[r2SCAN] GaN, F_i: nearest-neighbour F–N distance, charge state +1 = 1.51 Å, nearest-neighbour F–Ga distance, charge state 0 = 1.89 Å, nearest-neighbour F–Ga distance, charge state -1 = 1.99 Å